Compound; Symmetry; Case; Functional; Remark; Result
TiTaGe (titanium tantalum germanide); #139; (001)-oriented surface, 7.1 Å thick film; HSE06; doubtful: it includes the strain energy of another functional's geometry; surface energy 1.57 J/m²
SrPd2ZnGa intermetallic; #119; neutral V_Pd, simulation box of 25 atoms; OFR2; -; density of states within about 0.4 eV of the Fermi level 0.449 states/eV per atom
Hf5CN4; C2/m; (100) surface, 18.5 Å film; optB88-vdW; -; density of states within about 0.2 eV of the Fermi level 0.286 states/eV per atom
GdScO3 (gadolinium scandium oxide); #11; -; HSE06; -; largest spin moment on one atom 6.926 μB
TaRuSi (tantalum ruthenium silicide); #11; -; r2SCAN+SOC; -; density of states within about 0.4 eV of the Fermi level 0.582 states/eV per atom
MgBeSe2 (magnesium beryllium selenide); #156; (11-20)-oriented surface, 5.8 Å thick film; r²SCAN; -; surface energy 0.39 J/m²
MnFe14Ga intermetallic; #65; neutral V_Fe (site 6 of 6), simulation box of 32 atoms; GGA-PBEsol; -; "density of states within about 0.4 eV of the Fermi level 1.061 states/eV per atom; spin polarisation near the Fermi level 22.84 %; net spin moment of the cell 59.57 μB; largest spin moment on one atom 2.378 μB"
Co3Pt4Cu intermetallic; #123; (110)-oriented surface, 7.6 Å thick film; r²SCAN; -; "density of states within about 0.2 eV of the Fermi level 0.816 states/eV per atom; spin polarisation near the Fermi level -47.92 %; largest spin moment on one atom 2.267 μB"
V2FePt6 intermetallic; #189; -; SevenNet-0 (machine-learned potential); "not the ground state; without LO-TO splitting"; highest zone-center phonon 198 cm⁻¹
MgCd2ZnSe4; P3m1; (11-20) surface, 4.2 Å film; r²SCAN; -; surface energy 0.32 J/m²
Ag5Zn2Ga4 intermetallic; #12; (110)-oriented surface, 9.0 Å thick film; BEEF-vdW; -; density of states within about 0.2 eV of the Fermi level 0.324 states/eV per atom
PtVMoSe6; Cm; sheet, 1 layer; r2SCAN+rVV10; -; work function 5.63 eV
CsVSSe2; P-1; (010) surface, 13.1 Å film; GGA-PBEsol; -; surface energy 0.29 J/m²
Ca2RhAgN (calcium rhodium silver nitride); #123; Sr_Ca, 1-in-12 replacement; r2SCAN+D3(BJ)-ATM; -; density of states within about 0.4 eV of the Fermi level 0.356 states/eV per atom
HfBi3 intermetallic; #63; -; HISS; -; density of states within about 0.4 eV of the Fermi level 0.427 states/eV per atom
W3Se5S; Cm; -; r2SCAN+D3(BJ); -; "hole mass (harmonic mean over directions) 0.792 m_e; shear modulus (Hill average) 37.45 GPa; Young's modulus (Hill average) 91.31 GPa; energy of mixing from WS2 and WSe2 in the R3m structure 1.103 meV/atom; Poisson's ratio (Hill average) 0.219"
KCuTe (potassium copper telluride); -; thin film exposing the (11-20) face, slab thickness of about 11 Å, indexed in the ordered cell, K atoms nearest the surface replaced with Cs; TASK; -; calculated band gap 2.46 eV
ScTi2PtN (scandium titanium platinum nitride); #140; (100)-oriented surface, 8.5 Å thick film; HSE06; -; work function 3.02 eV
MgSbSe2Br; #12; -; GGA-PBEsol; -; lowest optical phonon at the zone centre (negative if imaginary) 44.28 cm⁻¹
Zr2SiGeO8; #119; -; mBJ; doubtful; electron effective mass 3.56 electron masses
Mg3Y4Co2; P2/m; -; AM05; -; density of states within about 0.4 eV of the Fermi level 0.943 states/eV per atom
Ca2Ta2O7 (calcium tantalum oxide); #227; Bi_Ca, 1-in-8 replacement; r²SCAN; doubtful: the moment doesn't fit the electron count, so bands are partly filled on this k-mesh; "calculated widest gap near the Fermi level 2.590 eV; calculated gap between filled and empty levels 0.000 eV"
HfTa4VC4 (hafnium tantalum vanadium carbide); #10; N_C (next to 2 Hf, 3 Ta and 1 V), 1-in-16 replacement; r2SCAN+D3(BJ)-ATM; -; density of states within about 0.4 eV of the Fermi level 0.338 states/eV per atom
Mg4ZrAg5 intermetallic; #123; (110)-oriented surface, 8.9 Å thick film; HSE06; -; work function 3.95 eV